| formula | space group | case | functional | remark | A_iso(¹⁹⁷Au) [MHz] | dipolar part T of the ¹⁹⁷Au hyperfine coupling (A∥ = a_iso + 2T) [MHz] |
|---|---|---|---|---|---|---|
| monoclinic HfO2 | P21/c | interstitial Au, charge +2, spin 1/2, about Ci symmetry, nucleus: Au with 4 O at 2.09 to 2.10 Å and 2 Hf at 2.61 Å, part of the defect and with the most spin | DD-PBE0 on HSE06 geometries | transition-metal guests' couplings missed their lab check; this charge is never the stable one; the orbital term is left out, and may be large | -229 | -21.8 |